HSE06 level and multiphonon plus radiative capture, with detailed balance predicts that carbon in Al13Ga23N36 has a temperature of the DLTS peak of 576 K.
HSE06 level and multiphonon plus radiative capture, with detailed balance predicts that barium in Al18Ga18N36 has a temperature of the DLTS peak of 829 K.